Simulation summary

crystal & space group & method & lowest zone-center optical phonon frequency (negative if imaginary) [1/cm] & mean electronic dielectric constant ε∞ & isotropically averaged refractive index n(λ → ∞) & refractive index difference ne − no \\
\hline
AgLiS4Sc2 & I-4, #82 & DFT-PBEsol & 48.44 & 5.873 & 2.424 & -0.003 \\